Simulation summary

K3Br2ClF6 (C2/m) | RS-DDH | computed E_gap: 7.3 eV